compound, space group, case, method, remark, surface energy σ [J/m2]
Ti₆Ni₂N, C2/m, "(100) face, 5.0 Å film", HSE, doubtful: it includes the strain energy of another functional's geometry, 2.43
Rh₂Pd, I4/mmm, "(100) face, 6.7 Å film", r2SCAN+SOC, -, 2.31
CeCuOS, P4/nmm, "(100) face, 3.8 Å film", MACE-MPA-0 (machine-learned potential), -, 0.60
Sr₂YS₃, P3̄m1, "(101̄0) face, 10.5 Å film", SevenNet-0 (machine-learned potential), -, 0.65
KAuCl2, C2/m, "(100) surface, 8.1 Å film", DFT-LDA, doubtful: it includes the strain energy of another functional's geometry, 0.11
Ti₂Al, Pnma, "(100) face, 10.2 Å film", r²SCAN, -, 2.12
SrPb₂F₆, Immm, "(001) face, 18.6 Å film", HSE, -, 0.26
NbAsO₅, P4/n, "(100) face, 13.2 Å film", optB86b-vdW, doubtful: it includes the strain energy of another functional's geometry, 1.18
FeCo₃Ni₄, R3m, "(112̄0) face, 3.7 Å film", GGA-PBEsol, -, 2.76
NiPS, P21/c, "(001) surface, 10.9 Å film", HSE, doubtful: it includes the strain energy of another functional's geometry, 0.25
CoPt₂, I4/mmm, "(100) face, 4.0 Å film", vdW-DF-cx, doubtful: it includes the strain energy of another functional's geometry, 2.85
SrAs, Immm, "(100) surface, 11.4 Å film", rev-vdW-DF2, doubtful: it includes the strain energy of another functional's geometry, 0.77
Zr₃Ta₂AlC₂, P3m1, "(112̄0) face, 6.3 Å film", r2SCAN+SOC, doubtful: it includes the strain energy of another functional's geometry, 2.33
HfTaGe, P4/nmm, "(001) face, 7.4 Å film", optB88-vdW, doubtful: it includes the strain energy of another functional's geometry, 2.30
HfO₂, Pmn2₁, "(010) face, 10.2 Å film", DFT-LDA, doubtful: it includes the strain energy of another functional's geometry, 1.38
Co₅BSi₂, I4/mcm, "(101) face, 9.6 Å film", SevenNet-l3i5 (machine-learned potential), -, 1.82
CaTiF6, Fm-3m, "(001) surface, 16.5 Å film", r2SCAN+D3(BJ), -, 0.37
LaHfGe₃, P6₃/mmc, "(112̄0) face, 12.8 Å film", GGA-PBEsol, -, 1.38
Ru₂CoAl₃, P3̄m1, "(101̄0) face, 10.8 Å film", SOGGA, doubtful: it includes the strain energy of another functional's geometry, 3.14
La₄YIn₅, P4/mmm, "(110) face, 5.4 Å film", r²SCAN, -, 0.82
Nb₈Ir, I4/mmm, "(100) face, 4.8 Å film", MS1, doubtful: it includes the strain energy of another functional's geometry, 2.78
PuIn, P4/mmm, "(101) face, 10.5 Å film", PET-OMat-S (machine-learned potential), -, 0.75
La₃IrPt, C2/m, "(100) face, 14.2 Å film", GGA-PBEsol, -, 0.83
La₃NPBi, P2₁/m, "(010) face, 4.3 Å film", r2SCAN+SOC, doubtful: it includes the strain energy of another functional's geometry, 0.77